Simulation summary

Calculations on ordered ZnBe<sub>2</sub>Se<sub>0.5</sub>S<sub>2.5</sub> in P1, No. 1 with r²SCAN+rVV10 yield a ΔH<sub>f</sub> of -1.09 eV per atom.
Calculations on Y<sub>6</sub>Zr<sub>3</sub>N<sub>8</sub>F<sub>2</sub> in R-3m, No. 166 with r²SCAN+rVV10 yield a ΔH<sub>f</sub> of -2.33 eV per atom.